{"formula": "HfZrO4", "sg": "Pc", "case": "C on O's site next to Si on Hf's site, polar orthorhombic phase, Hf and Zr in alternate (001) planes, charge +1, spin 1/2, on the O site with 2 Hf and 1 Zr at a mean 2.11 Å, about C1 symmetry, nucleus: Zr with 7 O at 2.02 to 2.87 Å and 1 C at 2.45 Å, 2.45 Å from the atom with the most spin", "xc": "DD-PBE0 on HSE06 geometries", "local spin population from Voronoi analysis [electrons]": -0.009}
{"formula": "amorphous In-Ga oxide (In:Ga = 1:1)", "case": "O atom (neighbours Ga at 1.95 Å (which has 6 O), Ga at 2.00 Å (5 O), Ga at 2.02 Å (5 O), In at 2.33 Å (6 O)), defect-free, quenched sample 5, 1 eV broadening, energy scale calibrated to ZnO's measured peak", "xc": "LAK with a full core hole on r2SCAN geometries", "remark": "not checked against measurements; a learned potential made the glass", "O K-edge absorption cross section at the 1st of 3 peaks [Mb]": 1.18, "O K-edge XAS peak cross-section (peak 2 of 3) [Mb]": 0.72, "O K-edge XANES intensity at the top of peak 3 of 3 (as a cross section) [Mb]": 0.91}
{"formula": "hydroxylated m-HfO2(001) surface at a bridging OH coverage of 7.6 nm⁻²", "case": "band of the O-H stretch of OH bonded to two Hf (one mode per cell) at the reacting site before the step O-H* + O-HfCl3* → (O)2HfCl2* + HCl (earlier: HfCl4 binds at O-H and loses Cl as HCl; one surface proton had also moved), 1.1 nm² cell", "xc": "rev-vdW-DF2", "remark": "not checked against measurements", "infrared band strength per cell for out-of-plane polarisation [km/mol]": 23}
{"formula": "C", "sg": "Fd-3m", "case": "B on C's site next to Be on C's site, charge 0, spin 1/2, about Cs symmetry, nucleus: C with 4 C at 1.53 to 1.55 Å, 2.41 Å from the atom with the most spin, mean of 2 alike", "xc": "r2SCAN on HSE06 geometries", "remark": "probably depends on the cell's size", "local spin population from Voronoi analysis [electrons]": 0.028}